Calculated properties

an Al vacancy near the interface of pseudomorphic Al0.25Ga0.75N on GaN(0001), 3.5 Å into the Al0.25Ga0.75N from interface 2, the N face, (000-1), of GaN against Al0.25Ga0.75N, at a site bonded to 4 N by DFT (r2SCAN) (remark: one site in one model; one charge is only metastable; a broken-symmetry spin state; the same calculation in HSE06 missed its lab check) => thermodynamic charge-state transition energy (+1/0) from the valence band top of GaN -0.01 eV